With BEEF-vdW, we obtain for Sr5Se4Te (Immm) (+2.4% [001] uniaxial strain) an E_strain of 3.193 meV/atom and an axial stress under uniaxial loading (tensile positive) of 1.310 GPa. With Stillinger-Weber (force field), we obtain for Hg4SSeTe2 (I-42m) (+1.2% [110] uniaxial strain) an E_strain of 0.595 meV/atom and an axial stress under uniaxial loading (tensile positive) of 0.542 GPa. Calculations on Si3GeSn2 (I-4m2) (under biaxial strain of +1% in the (001) plane) with GFN1-xTB (tight binding) yield an E_strain of 1.319 meV/atom and an average in-plane stress (tensile positive) of 0.811 GPa. With PBEsol, we obtain for Cs3TaS2Se2 (Fmm2) (under biaxial strain of -1% in the (001) plane) an E_strain of 0.907 meV/atom and an average in-plane stress (tensile positive) of -0.395 GPa. With PBEsol, we obtain for Cs3RbBr4 (Cmmm) (+2% [001] uniaxial strain) an E_strain of 0.599 meV/atom and an axial stress under uniaxial loading (tensile positive) of 0.216 GPa. Calculations on scheelite-type ScVO4 (I41/a) (+2% biaxial strain in the (110) plane, other dimensions held) with r2SCAN yield an E_strain of 8.972 meV/atom and an average in-plane stress (tensile positive) of 6.558 GPa. Calculations on Ga4AlP4As (Imm2) (-0.8% biaxial strain in the (010) plane) with MACE-MPA-0 (machine-learned potential) yield an E_strain of 1.374 meV/atom and an average in-plane stress (tensile positive) of -1.294 GPa. With r2SCAN, we obtain for In4GaP3Sb2 (R3m) (under biaxial strain of +1.6% in the (11-20) plane) an E_strain of 4.812 meV/atom and an average in-plane stress (tensile positive) of 1.732 GPa. Calculations on Pb4SSe2Te (P2/m) (-1.6% biaxial strain in the (001) plane) with GFN1-xTB (tight binding) yield an E_strain of 3.448 meV/atom and an average in-plane stress (tensile positive) of -1.309 GPa. Calculations on LaAuSn (P63mc) (under biaxial strain of -1% in the (0001) plane) with HSE06 yield an E_strain of 2.565 meV/atom and an average in-plane stress (tensile positive) of -1.518 GPa. With PBEsol, we obtain for Mg4Cd2TeSe5 (P1) (uniaxial [001] strain of +2%, laterally clamped) an E_strain of 2.425 meV/atom and an axial stress under uniaxial loading (tensile positive) of 1.386 GPa. With r²SCAN+rVV10, we obtain for BaSrSn2N4 (I-4) (-0.5% [110] uniaxial strain) an E_strain of 0.051 meV/atom and an axial stress under uniaxial loading (tensile positive) of -0.183 GPa. Calculations on Ba2LuPO6 (Fm-3m) (under biaxial strain of +1.6% in the (001) plane) with optPBE-vdW yield an E_strain of 5.317 meV/atom and an average in-plane stress (tensile positive) of 4.241 GPa. Calculations on Mg4SeTe3 (R3m) (-1.6% biaxial strain in the (0001) plane) with r2SCAN yield an E_strain of 3.743 meV/atom and an average in-plane stress (tensile positive) of -1.196 GPa. With PET-OMAD-S (machine-learned potential), we obtain for Sc2S2Te (Immm) (under biaxial strain of +1.5% in the (100) plane) an E_strain of 3.797 meV/atom and an average in-plane stress (tensile positive) of 1.637 GPa. Calculations on In3GaSe3S (Cm) (+1.5% uniaxial strain along [001], other dimensions held) with rVV10 yield an E_strain of 1.315 meV/atom and an axial stress under uniaxial loading (tensile positive) of 0.972 GPa. With non-SCC DFTB (tight binding), we obtain for low quartz (silica) (+1% [0001] uniaxial strain) an E_strain of 0.262 meV/atom and an axial stress under uniaxial loading (tensile positive) of 0.677 GPa. With PET-OMat-S (machine-learned potential), we obtain for AgGaTe2 (I-42d) (-3% biaxial strain in the (110) plane) an E_strain of 11.80 meV/atom and an average in-plane stress (tensile positive) of -1.976 GPa. With rev-vdW-DF2, we obtain for Hf2GeN (P63/mmc) (under biaxial strain of +1.2% in the (0001) plane) (remark: doubtful) an E_strain of 2.609 meV/atom. Calculations on LuScB2O6 (R-3) (-1% [0001] uniaxial strain) with PBEsol yield an E_strain of 0.434 meV/atom and an axial stress under uniaxial loading (tensile positive) of -1.315 GPa. With MEAM (force field), we obtain for Cu3Au-type MnNi3 (-1% [110] uniaxial strain) an E_strain of 0.726 meV/atom and an axial stress under uniaxial loading (tensile positive) of -2.089 GPa. Calculations on rock-salt yttrium nitride (+1.5% [001] uniaxial strain) with PBEsol yield an E_strain of 2.880 meV/atom and an axial stress under uniaxial loading (tensile positive) of 4.364 GPa. With r2SCAN, we obtain for Al2B4N3P3 (C222) (+1.5% [100] uniaxial strain) an E_strain of 2.520 meV/atom and an axial stress under uniaxial loading (tensile positive) of 5.443 GPa. With GFN1-xTB (tight binding), we obtain for WMo3Se8 (P-6m2) (-0.75% [11-20] uniaxial strain) (remark: doubtful: it relaxed to a cell whose proportions differ from the given one's by over 8%) an E_strain of 0.475 meV/atom and an axial stress under uniaxial loading (tensile positive) of -1.029 GPa.